Simulation summary

LiRuCl2F4 (space group P-421m)
functional: r²SCAN+rVV10
computed layer band gap: 1.31 eV
computed layer least direct gap: 1.34 eV

AgReO2F4 (space group P-421m)
functional: HSE06
computed layer band gap: 3.43 eV

triclinic C17H11LaO11 (space group P-1)
functional: r²SCAN+rVV10
computed layer band gap: 3.15 eV
computed layer least direct gap: 3.17 eV

hexagonal stannic selenide (space group P63mc)
functional: r²SCAN+rVV10
computed layer band gap: 1.10 eV
computed layer least direct gap: 1.45 eV
computed layer band gap with spin-orbit coupling: 1.07 eV

trigonal Cr2PdTe6 (space group P-31m)
functional: r²SCAN+rVV10
computed layer band gap: 0.00 eV

orthorhombic stannic fluoride (space group Ccce)
functional: HSE06
computed layer band gap: 5.90 eV

PdSe2 (space group Pbca)
functional: HSE06
computed layer band gap: 2.27 eV

trigonal indium thiobromide (space group P3m1)
functional: r²SCAN+rVV10
computed layer band gap: 2.97 eV
computed layer least direct gap: 3.26 eV

orthorhombic NpSeBr (space group Pmmn)
functional: r²SCAN+rVV10
computed layer band gap: 1.20 eV
computed layer band gap with spin-orbit coupling: 1.06 eV

monoclinic barium pyroselenite (space group C2/c)
functional: HSE06
computed layer band gap: 4.69 eV

monoclinic SnHfF6 (space group P2/c)
functional: r²SCAN+rVV10
computed layer band gap: 5.44 eV
computed layer least direct gap: 5.52 eV
computed layer band gap with spin-orbit coupling: 5.40 eV

rhombohedral Sb2TeSe2 (space group R3m)
functional: r²SCAN+rVV10
computed layer band gap: 0.93 eV
computed layer least direct gap: 1.09 eV

orthorhombic SnZrSe4 (space group Cmc21)
functional: HSE06
computed layer band gap: 1.46 eV